Calculated properties

compound  system  functional  remark  result
amorphous HfO<sub>2</sub>/monolayer MoS<sub>2</sub> stack  added F atom (bonded to 2 Hf at 2.07 to 2.18 Å with an angle of 100°; 1.0 Å into the amorphous HfO2 from the interface) at an O vacancy with added F (charge +1; 1.0 Å into the amorphous HfO2 from the interface) in a stack  HSE06 ΔSCF on HSE06+D3(BJ) geometries  atoms' shifts narrowly missed their lab check; one small model of the interface  F 1s core binding energy relative to E<sub>V</sub> of monolayer MoS<sub>2</sub>, with one-line calibration to experiment 683.69 eV
amorphous Si<sub>2</sub>N<sub>2</sub>O surface bearing 1.7 NH<sub>2</sub>, 3.4 OH and 3.4 NH nm⁻²  F atom (bonded to C; one of 6 alike) of intact adsorbed hexafluoroacetylacetone (enol), adsorbed at a surface density of 0.85 × 10¹⁴ per cm²  HSE06 ΔSCF on r²SCAN+rVV10 geometries  its lab check passed, but had no case like this; one small patch, and a learned potential made the glass; the surface is metastable, as it has a lower form; at best metastable, as a reacted form is lower  F 1s core-level binding energy (CLBE, from the surface's pre-adsorption vacuum level, aligned to one measured peak) 693.28 eV
TiN(111) with NH adsorbed at 100% of the lattice positions that the next N atoms would occupy  F atom (bonded to Ti of the surface) of reacted NF3 (split into F2HN (with H from the slab, with no bond to the surface) and F (on Ti)), adsorbed at a surface density of 1.08 × 10¹⁴ per cm²  r²SCAN ΔSCF on r²SCAN+rVV10 geometries  its lab check passed, but had no case like this; an idealized termination; other products may be lower  F 1s BE (vs. E<sub>F</sub>, one-point calibration to experiment) 685.06 eV
bare β-Si3N4(0001)  F atom (bonded to Si of the surface; F-surface Si 1.57 Å) of reacted MoF6 (split into F3Mo (on N) and 3 × F (on Si)), coverage 0.67 per nm²  PBEsol ΔSCF on r²SCAN+rVV10 geometries  its lab check passed, but had no case like this; the surface is metastable, as it has a lower form; other products may be lower  F 1s core-level binding energy (CLBE, from the surface's pre-adsorption vacuum level, aligned to one measured peak) 691.63 eV
hydroxylated monoclinic HfO2(001), with 7.6 bridging OH per nm²  F atom (in C5HF6O2; bonded to C; one of 6 alike) of reacted hexafluoroacetylacetone (enol) (split into C5HF6O2 (on Hf) and H (on O)), coverage 0.95 per nm²  PBEsol ΔSCF on r²SCAN+rVV10 geometries  its lab check passed, but had no case like this; other products may be lower  F 1s core-level binding energy (CLBE, from the surface's pre-adsorption vacuum level, aligned to one measured peak) 693.16 eV
pristine Ta(110)  F atom (in FS; bonded to S) of reacted SF6 (split into FS (on Ta) and 5 × F (on Ta)), adsorbed at a surface density of 0.81 × 10¹⁴ per cm²  RPBE ΔSCF on r²SCAN+rVV10 geometries  its lab check passed, but had no case like this; other products may be lower  F 1s BE (vs. E<sub>F</sub>, one-point calibration to experiment) 683.51 eV
hydroxylated β-Ga<sub>2</sub>O<sub>3</sub>(010) (5.8 terminal OH/nm², 5.8 bridging OH/nm²)  F atom (in C2F3O2; bonded to C; one of 3 alike) of the adsorbed product of the step OH* + CF3COOH → O2CCF3* + H2O, adsorbed at a surface density of 0.73 × 10¹⁴ per cm²  HSE06 ΔSCF on r²SCAN+rVV10 geometries  its lab check passed, but had no case like this; the product may have lower forms  F 1s core-level binding energy (CLBE, from the surface's pre-adsorption vacuum level, aligned to one measured peak) 693.42 eV
bilayer of a-Al<sub>2</sub>O<sub>3</sub> on top of a-In<sub>3</sub>GaZn<sub>2</sub>O<sub>8</sub>  added F atom (bonded to 1 Al at 1.73 Å; 0.3 Å into the amorphous Al2O3 from the interface) at an O vacancy with added H and F (charge +2; 1.5 Å into the amorphous Al2O3 from the interface) in a stack  PBEsol ΔSCF on HSE06 geometries  atoms' shifts narrowly missed their lab check; one small model of the interface; includes a wider rearrangement of the stack  core-level F 1s binding energy (on a scale that puts the mean O 1s line of the amorphous Al2O3 at 531 eV, calibrated to one measured line of each element) 685.36 eV